DFT results

CoPd2Te4 (C2/m) by DFT (r2SCAN) => number of 5p electrons per tellurium atom in filled states 4.2, occupied Te 5p band center relative to the Fermi level -3.76 eV
hexagonal AuV4GeC2 (P-6m2) by DFT (r2SCAN) => number of 4p electrons per germanium atom in filled states 2.9, occupied Ge 4p band center relative to the Fermi level -4.03 eV, number of 2p electrons per carbon atom in filled states 3.3, occupied C 2p band center relative to the Fermi level -4.75 eV
tetragonal InCuPd6 (P4/mmm) by DFT (r2SCAN) => number of 4d electrons per palladium atom in filled states 9.4, occupied Pd 4d band center relative to the Fermi level -2.59 eV, number of 3d electrons per copper atom in filled states 9.7, occupied Cu 3d band center relative to the Fermi level -2.16 eV, number of 5s electrons per indium atom in filled states 1.1, occupied In 5s band center relative to the Fermi level -6.40 eV
C8H15NO6 (P21) by r²SCAN+rVV10 => number of 2p electrons per nitrogen atom in filled states 3.7, centroid of the occupied N 2p PDOS (E_VBM = 0) -5.45 eV
hexagonal NbAuS2 (P-6m2) by DFT (r2SCAN) => number of 5d electrons per gold atom in filled states 9.6, occupied Au 5d band center relative to the Fermi level -4.11 eV, number of 4d electrons per niobium atom in filled states 4.2, occupied Nb 4d band center relative to the Fermi level -3.28 eV, number of 3p electrons per sulfur atom in filled states 4.5, occupied S 3p band center relative to the Fermi level -4.57 eV
AcNiSn2 (Cmcm) by DFT (r2SCAN) => number of 5s electrons per tin atom in filled states 1.3, occupied Sn 5s band center relative to the Fermi level -7.67 eV, number of 5p electrons per tin atom in filled states 2.8, occupied Sn 5p band center relative to the Fermi level -2.89 eV
monoclinic Zr4FeS8 (C2/m) by DFT (r2SCAN) => number of 3d electrons per iron atom in filled states 6.5, occupied Fe 3d band center relative to the Fermi level -3.04 eV, number of 4d electrons per zirconium atom in filled states 2.7, number of 3p electrons per sulfur atom in filled states 4.6, occupied S 3p band center relative to the Fermi level -4.07 eV
rhombohedral Ga3O7As (R3m) by DFT (r2SCAN) => number of 4p electrons per arsenic atom in filled states 1.2, centroid of the occupied As 4p PDOS (E_VBM = 0) -4.92 eV, number of 2p electrons per oxygen atom in filled states 4.9, centroid of the occupied O 2p PDOS (E_VBM = 0) -2.29 eV
orthorhombic UTl2Se2S2 (Immm) by r²SCAN+rVV10 => number of 4p electrons per selenium atom in filled states 4.3, centroid of the occupied Se 4p PDOS (E_VBM = 0) -1.82 eV, number of 3p electrons per sulfur atom in filled states 4.2, centroid of the occupied S 3p PDOS (E_VBM = 0) -2.71 eV
Ac2IrHg (R-3m) by DFT (r2SCAN) => number of 5d electrons per mercury atom in filled states 9.9, occupied Hg 5d band center relative to the Fermi level -7.77 eV
monoclinic SnLiNaSe2 (C2/m) by r²SCAN+rVV10 => number of 5s electrons per tin atom in filled states 1.8, centroid of the occupied Sn 5s PDOS (E_VBM = 0) -5.53 eV, number of 5p electrons per tin atom in filled states 1.9, number of 4p electrons per selenium atom in filled states 4.9, centroid of the occupied Se 4p PDOS (E_VBM = 0) -1.91 eV
orthorhombic RuNiFeNb (Pmmm) by DFT (r2SCAN) => number of 4d electrons per niobium atom in filled states 4.3, occupied Nb 4d band center relative to the Fermi level -3.10 eV, number of 3d electrons per iron atom in filled states 6.6, occupied Fe 3d band center relative to the Fermi level -2.77 eV, number of 3d electrons per nickel atom in filled states 8.8, occupied Ni 3d band center relative to the Fermi level -2.05 eV
tetragonal PbTaTi2 (P4/mmm) by DFT (r2SCAN) => number of 3d electrons per titanium atom in filled states 2.9, occupied Ti 3d band center relative to the Fermi level -1.33 eV, number of 5d electrons per tantalum atom in filled states 4.2, occupied Ta 5d band center relative to the Fermi level -1.42 eV, number of 6s electrons per lead atom in filled states 1.5, occupied Pb 6s band center relative to the Fermi level -9.46 eV
BaSn4(PO4)6 (R-3) by DFT (r2SCAN) => number of 3p electrons per phosphorus atom in filled states 1.0, centroid of the occupied P 3p PDOS (E_VBM = 0) -4.88 eV, number of 2p electrons per oxygen atom in filled states 5.1, centroid of the occupied O 2p PDOS (E_VBM = 0) -2.56 eV
triclinic K4PoO4 (P-1) by DFT (r2SCAN) => number of 3p electrons per potassium atom in filled states 6.0, centroid of the occupied K 3p PDOS (E_VBM = 0) -13.19 eV, number of 6p electrons per polonium atom in filled states 2.0, centroid of the occupied Po 6p PDOS (E_VBM = 0) -4.12 eV, number of 2p electrons per oxygen atom in filled states 5.1, centroid of the occupied O 2p PDOS (E_VBM = 0) -1.85 eV
tetragonal ordered CoRh2Ga0.5Al0.5 (P4/mmm) by DFT (r2SCAN) => number of 4p electrons per gallium atom in filled states 2.3, occupied Ga 4p band center relative to the Fermi level -3.94 eV, number of 3p electrons per aluminum atom in filled states 2.2, occupied Al 3p band center relative to the Fermi level -3.99 eV